Simulation summary

cubic NaBaHgBi [F4̄3m, No. 216] by hybrid DFT (HSE06) => computed lowest direct bandgap 1.084 eV
orthorhombic SnZrO₃ [Amm2, No. 38], +1% biaxial strain in the (010) plane, other dimensions held by DFT (PBEsol) => computed lowest direct bandgap 2.398 eV
monoclinic Si₂GeC₃ [Cm, No. 8] by hybrid DFT (HSE06) => computed lowest direct bandgap 2.568 eV
trigonal H₂Zn₂O₃ [P3̄m1, No. 164] by DSH => computed lowest direct bandgap 4.602 eV